First-principles data

compound	space group	theory	magnetic moment [μB per atom]
Fe2Rh	I4/mmm	DFT (r2SCAN)	2.34